First-principles data

* Ta2Ni10PoTeSe2 in Amm2: r²SCAN+rVV10 formation energy per atom -0.28 eV/atom
* orthorhombic Pd₃Hg in Cmmm: r2SCAN meta-GGA calculated density 13.36 g/cm³, cohesive energy (E_coh) 3.31 eV/atom, DOS at E_F 0.85 per eV per atom
* orthorhombic Si₂O₃Se in Ima2: r2SCAN meta-GGA self-trapping energy E_ST of a hole 0.60 eV, hole polaron level depth (ε_pol − E_VBM) 1.36 eV
* trigonal (H₃O)Hg(HF)F₃ in P3̄m1: r²SCAN+rVV10 average volume per atom 11.7 Å3/atom
* tetragonal NaSr₂Ti₃ON₅ in P4/nmm: r2SCAN meta-GGA shear modulus G 42 GPa, Young's modulus (Y) 112 GPa
* Ge4TeSe3 in Pmn21: DD-r²SCANH with spin-orbit coupling computed band gap E_g 0.74 eV
* triclinic KTl₃Cr₂V₂Cl₁₀F₂ in P1, (100) face: r2SCAN meta-GGA γ_surf 0.11 J/m2
* rhombohedral YInTe₂ in R3̄m, (0001) face: r²SCAN+rVV10 γ_surf 0.27 J/m2
* SrPdSnSe2S2 in P4/nbm: an optimally tuned hybrid (PBE-based, with a spin-orbit correction) excess of the minimum direct energy gap over E_g as predicted by the optimally tuned hybrid 0.02 eV
* hexagonal PdBi in P6₃/mmc: r²SCAN+rVV10 bulk modulus 106 GPa
* monoclinic Zn₂Fe₃RhO₈ in Cm: r²SCAN+U maximum on-site magnetic moment 3.96 μ_B, spontaneous magnetization 0.39 T, ferromagnetic stabilization energy relative to the lowest competing magnetic order -114 meV per magnetic atom
* Ta3BeB5 in Amm2, interstitial H: r2SCAN meta-GGA H binding energy (one added atom) -1.60 eV, effective volume of one added hydrogen atom 2.4 Å³, H-induced change in net cell magnetic moment (one atom added) 0.00 μ_B
* monoclinic B₂TeF₆ in C2: DD-RSH-CAM with spin-orbit coupling offset of the lowest direct gap above the band gap calculated with DD-RSH-CAM 0.00 eV
* cubic Y₆ThSe₈ in Fm3̄m: r2SCAN meta-GGA formation energy per atom -2.03 eV/atom
* monoclinic LaBiO₃ in C2/m: r2SCAN meta-GGA formation energy per atom -2.52 eV/atom
* rhombohedral La₃As₅O₁₂ in R3, (112̄0) face: r2SCAN meta-GGA (remark: perhaps lowered by a distortion) γ_surf 0.55 J/m2
* 6H-BaTcO₃, (101̄1) face: r2SCAN meta-GGA (remark: may be polar) γ_surf 1.28 J/m2
* Ti8W17Al7 in Fm-3m: r2SCAN meta-GGA average volume per atom 15.8 Å3/atom
* cubic BaHg in Pm3̄m: r2SCAN meta-GGA shear modulus G 15 GPa, Young's modulus (Y) 38 GPa
* trigonal Ni₂TiRe₂TeO₁₄ in P3: r²SCAN+U+rVV10 ΔE vs. competing phases 34 meV per atom
* trigonal Na₂VCl₆ in P3̄: r²SCAN+rVV10 bulk modulus 11 GPa
* triclinic Sc₃Zr₆C₈ in P1: r2SCAN meta-GGA bulk modulus 174 GPa
* orthorhombic CaV₃O₇ in Pnma: r²SCAN+U (remark: the magnetic order is undecided) maximum on-site magnetic moment 0.71 μ_B, spontaneous magnetization 0.00 T, ferromagnetic stabilization energy relative to the lowest competing magnetic order -1 meV per magnetic atom
* trigonal InSiAsO₆ in P3̄1c: r2SCAN meta-GGA net magnetization 0.00 μ_B/atom
* monoclinic Mn(SCN)₂ in C2/m, (001) face: r²SCAN+rVV10 γ_surf 0.12 J/m2
* triclinic Cs₄MgS₃ in P1̄: r²SCAN+rVV10 net magnetization 0.00 μ_B/atom
* Hf4Ge5Se5 in I4mm: r²SCAN+rVV10 average volume per atom 19.8 Å3/atom
* monoclinic Na₆WO₄(O₂)₂ in P2₁/m: r2SCAN meta-GGA net magnetization 0.00 μ_B/atom
* trigonal Y₂CI₂ in P3̄m1: r²SCAN+rVV10 shear modulus G 23 GPa, Young's modulus (Y) 58 GPa
* cubic Au₂TiAl in Fm3̄m, (211) face: r2SCAN meta-GGA γ_surf 1.32 J/m2
* hexagonal Ti₄GaPb₂C₂ in P6₃/mmc: r2SCAN meta-GGA formation energy per atom -0.60 eV/atom
* LuO(OH) in Pnma: r2SCAN meta-GGA formation energy per atom -2.82 eV/atom